Computed values

## one H2 molecule on free-standing monolayer 1H-MoS2 with a hole of one ring (three Mo and three S columns), chemisorbed
HSE06-D3(BJ) on r2SCAN+rVV10 geometries results
remark: one such state, which may not be the lowest
largest absolute site moment pointing against the main moment, in its PAW sphere: 0.74 Bohr magnetons
largest site-projected magnetic moment, absolute value within its PAW sphere: 0.74 Bohr magnetons
calculated gap between the highest occupied and lowest unoccupied states at Γ for a sheet supercell of 72 atoms: 0.93 eV